Simulation summary

Task: estimate the DFT-r2SCAN result for oxygen vacancy in low-density amorphous InGaZnO₄ (4.75 g/cm³) (sample-averaged) (remark: a learned potential made the glass; not checked against measurements; the RPA puts such levels lower in energy).
Answer: transition level below conduction band (+2/0, between each charge's most stable site) -0.02 eV